Within ωB97M-V//r2SCAN+rVV10, the reaction [C5H7O2]* + HfCp(OMe)3 → OMe* + [C5H7O2]Hf(C5H5)(OMe)2 (HfCp(OMe)3 = (cyclopentadienyl)trimethoxohafnium) at a full inhibitor layer of acetylacetone (enol) (bound by Hacac + NH2* → C5H7O2* + NH3; 3.4 per nm²), less one molecule per cell, on amorphous Si3N4 with surface densities of 4.3 NH2 and 4.3 NH per nm² (lateral cell area: 1.16 nm²) (remark: not checked against measurements; its edge-sharing tetrahedra may be unusually reactive; one patch of a glass that a learned potential made; the slab has a lower form) is found to have a reaction energy (from the separated reactants to the adsorbed products) of -1.84 eV and a reaction energy (from the separated reactants to the separated products) of -0.42 eV.
dissociation of adsorbed SiCl2F into SiCl2* and F* on Si-terminated NbSi2(10-12) was studied in rev-vdW-DF2 (remark: not checked against measurements), where its reaction energy (each species adsorbed separately) equals 0.17 eV.
Within RPBE//rev-vdW-DF2, the elementary step CH3CHCHC* + * → CH3CCHC* + H* on Ru(10-15) (remark: not checked against measurements) is found to have a reaction energy (each species adsorbed separately) of -0.33 eV.
Within HSE06-D3(BJ)//r2SCAN+rVV10, the reaction O-H* + Hf(MeCp)2Me(OMe) → O-Hf(MeCp)2Me* + MeOH (Hf(MeCp)2Me(OMe) = methoxo(methyl)bis(methylcyclopentadienyl)hafnium) at a full inhibitor layer of trimethoxy(propyl)silane (bound by Si(nPr)(OMe)3 + H* → SiC5H13O2* + CH4O; 2.8 per nm²), less one molecule per cell, on non-crystalline SiO2 with 4.1 surface OH groups per square nanometer (lateral cell area: 1.45 nm²) (remark: not checked against measurements; a spectator ligand has slipped on or left its metal; one patch of a glass that a learned potential made; the slab has a lower form) is found to have a reaction energy (from the separated reactants to the adsorbed products) of -0.19 eV.
The reaction [C4H4N]* + MoCl5 → Cl* + [C4H4N]MoCl4 at a full inhibitor layer of pyrrole (bound by pyrrole + OH* → C4H4N* + H2O; 2.7 per nm²), less one molecule per cell, on non-crystalline Al2O3 with 7.2 surface OH groups per square nanometer (lateral cell area: 1.11 nm²) was studied in optB88-vdW//r2SCAN+rVV10 (remark: not checked against measurements; one patch of a glass that a learned potential made; the slab has a lower form), where its reaction energy (from the separated reactants to the separated products) equals -0.02 eV.
The etch step (*O)2(*SiF)SiF + F2(g) → (*O)2SiF2 + *SiF2 (F2 breaking the Si-Si dimer bond; O inserted in two of its back bonds) on Si(100)-(2×1), with one F on each dimer atom (1.18 nm² cell) was studied in rev-vdW-DF2//r2SCAN+rVV10 (remark: not checked against measurements), where its reaction energy (from the separated reactants to the product) equals -8.46 eV.
the reaction Mo(C6H6)* → Mo* + C6H6* on Mo(321) was studied in optB88-vdW//rev-vdW-DF2 (remark: this method puts whole depositions too far uphill), where its reaction energy (each species adsorbed separately) equals 0.10 eV.
the reaction Ti(N(CH3)2)2Cl2* + AlCl2* → Ti(N(CH3)2)2Cl* + AlCl3* on Al-terminated Al3Ti(110) was studied in RPBE//rev-vdW-DF2 (remark: this method puts whole depositions too far uphill), where its reaction energy (each species adsorbed separately) equals -0.29 eV.
The reaction Cl* + H* → HCl(g) (recombinative desorption) at the two atoms of one dimer (Si-Cl and Si-H) on Si(001)-(2×1), otherwise clean, 1 subsurface Ge atom under the site (2.36 nm² slab cell) was studied in rev-vdW-DF2//r2SCAN+rVV10 (remark: not checked against measurements), where its reaction energy (to the separated products) equals 2.65 eV, its reaction energy (to the adsorbed products, before desorption) equals 2.58 eV and its desorption energy of the gaseous product equals 0.07 eV.
Within RPBE//rev-vdW-DF2, the reaction Al(N(CH3)2)3Cl* → Al(N(CH3)2)2Cl* + N(CH3)2* on Al-terminated θ-CuAl2(001) (remark: this method puts whole depositions too far uphill) is found to have a reaction energy (each species adsorbed separately) of -0.34 eV.
Within optB88-vdW//rev-vdW-DF2, the reaction CHCHCCHCHO* + O* → CHCHCCHCO* + OH* on Cu(111) (remark: not checked against measurements) is found to have a reaction energy (each species adsorbed separately) of -0.03 eV.
the reaction Al(EtCp)* → Al* + (EtCp)* on Al/Ni-terminated NiAl(110) was studied in RPBE//rev-vdW-DF2 (remark: this method puts whole depositions too far uphill), where its reaction energy (each species adsorbed separately) equals 1.98 eV.